DFT results

(2×1) Si(001) with H termination everywhere else, band of the antisymmetric C-H stretch of CH3 bonded to Ge (2 modes per cell) at the reacting site after the step SiH3CH3(g) → SiH3* + CH3* (at the two atoms of one dimer (bare Ge and bare Ge)), cell area 2.4 nm² by r2SCAN+rVV10 (remark: the product may have lower forms) → harmonic wavenumber of the lowest mode in the band 3125 1/cm, ν̃_harm of the band's highest-wavenumber component 3131 1/cm
α-cristobalite SiO2(101) with 4.9 Si-CH3 per nm², band of the rock of CH3 bonded to Si (mixed with the motion of the slab's own bonds; 16 modes per cell), cell area 1.6 nm² by r2SCAN+rVV10 (remark: such values missed their lab check in r2SCAN+rVV10; less sure, as it couples to atoms that were held) → harmonic wavenumber of the lowest mode in the band 797 1/cm, ν̃_harm of the band's highest-wavenumber component 835 1/cm, harmonic vibrational frequency for an electric field normal to the surface 809 1/cm, infrared absorption wavenumber (harmonic approx., in-plane field) 800 1/cm